DFT results

We ran optB88-vdW//rev-vdW-DF2 on F atom transfer from adsorbed AlFI$_{2}$ to the Al-terminated Al$_{3}$Ta(110) surface, leaving AlI$_{2}$* (remark: this method puts whole depositions too far uphill) and found that its reaction energy for separately adsorbed reactants and products is 0.67 eV.

When the reaction O-[C4H12NSi]* + Hf(OtBu)4 → O-Hf(OtBu)3* + [C4H12NSi]OtBu (Hf(OtBu)4 = tetrakis(tert-butoxo)hafnium) at a full inhibitor layer of bis(dimethylamino)dimethylsilane (bound by SiMe2(NMe2)2 + H* → SiC4H12N* + C2H7N; 2.1 per nm²), less one molecule per cell, on OH-terminated amorphous SiO$_{2}$ (4.1 OH nm⁻²) (10 Pa gas pressure, 1.45 nm² cell) is calculated with transition-state theory on rev-vdW-DF2//r²SCAN+rVV10 (remark: not checked against measurements; crowded by its periodic images; from a constrained structure, not a true saddle; one patch of a glass that a learned potential made; the reference layer relaxed to a lower form; the slab has a lower form; with estimated vibrations), the log10 of the forward rate constant from the adsorbed state (s⁻¹) at 250 °C is -7.9.

We ran harmonic transition-state theory on RPBE//rev-vdW-DF2 on CH$_{2}$CHCHCH$_{2}$* → CH$_{2}$CHCCH$_{2}$* + H* on Ru(10-15) and found that its lg(k$_{fwd}$/s⁻¹) at 200 °C is 1.4, its lg(k$_{fwd}$/s⁻¹) at 300 °C is 3.4, its lg(k$_{fwd}$/s⁻¹) at 400 °C is 4.8, its log10 of the reverse rate coefficient in s⁻¹ per surface site at 300 °C, for unit coverages of the reacting species is 7.0 and its log10 of the reactive sticking probability at 300 °C is 0.0.

We ran PBEsol on r²SCAN geometries on an extra Si atom in amorphous Ti38B25N37 (relaxed from the largest voids, mean over sites) (remark: not checked against measurements; a learned potential made the glass) and found that its formation energy with μ_Si = E(bulk Si) is 0.47 eV.

We ran LAK ΔSCF on r²SCAN geometries on the nearest metal to an H on metal at interstitial H (charge -1) in indium gallium oxide (amorphous, 1 In per 1 Ga) (remark: not checked against measurements; a learned potential made the glass; without the cell's charged background, about 0.2 eV higher per unit of positive charge; some sites include a lasting rearrangement of the glass; most sites probably have a lower form) and found that its mean shift in Ga 2p core-electron binding energy (ΔCEBE) across 10 sites where the atom is gallium, measured from that element's average in the defect-free film is -0.32 eV, its lowest Ga 2p chemical shift from the mean gallium binding energy in the defect-free film (10 sites where the atom is gallium) is -0.63 eV, its shift in Ga 2p core-electron binding energy (ΔCEBE) from the Ga average of the film without defects, maximum of 10 gallium sites is -0.07 eV, its Ga 2p XPS binding energy shift from the gallium average of the defect-free film, mean of the 4 sites coordinated to 3 O and 1 H is -0.23 eV, its Ga 2p XPS binding energy shift from the gallium average of the defect-free film, mean of the 5 sites coordinated to 4 O and 1 H is -0.38 eV and its mean shift in In 3d core-electron binding energy (ΔCEBE) across 6 sites where the atom is indium, measured from that element's average in the defect-free film is -0.25 eV.

We ran r²SCAN+rVV10 on pseudomorphic Re/Pt(111) and found that its epitaxial strain vs. relaxed hcp (0001) of the film material (tension > 0) is 0.9 %.

We ran LAK with a full core hole on r²SCAN geometries on an O atom (neighbours Ga at 1.80 Å (which has 4 O), Ga at 1.85 Å (4 O), Zn at 2.06 Å (4 O); 3.22 Å from the defect) at an O vacancy (charge +2; the missing O was bonded to 2 Ga and 1 Zn; nearest metals Ga at 1.8 Å, Zn at 2.0 Å, Ga at 2.7 Å, Zn at 3.0 Å and Zn at 3.5 Å) in amorphous 1:3:6 indium-gallium-zinc oxide (broadened by 1 eV, energy scale aligned to the experimental peak of ZnO) (remark: such values missed their lab check; a learned potential made the glass; includes a lasting rearrangement of the glass) and found that its O K-edge absorption onset at a cross section of 0.25 Mb is 532.37 eV, its E$_{centroid}$ (O K-edge XAS, 528–548 eV) is 538.49 eV and its O K-edge absorption peak energy (single peak) is 536.3 eV.

We ran PBEsol ΔSCF on r²SCAN+rVV10 geometries on a C atom (in C10H9ClHf; bonded to H, 2 C and Hf; one of 7 alike) of reacted HfCp2Cl2 (split into C10H9ClHf (on W), H (on W) and Cl (on W)) on W(110) (clean surface) (0.88 nm⁻² coverage) (remark: its lab check passed, but had no case like this; other products may be lower; a charge-transfer final state, so the main line may lie higher) and found that its C 1s binding energy (referenced to the Fermi level, calibrated to one measured line) is 285.06 eV.